We ran GFN1-xTB (tight binding) on zinc-blende SiGe and found that its Hill shear modulus is 39.12 GPa, its Young's modulus (Voigt–Reuss–Hill average) is 100.2 GPa, its C11 is 114.4 GPa, its C12 is 57.34 GPa, its C44 is 48.34 GPa and its Poisson's ratio (Voigt–Reuss–Hill average) is 0.281.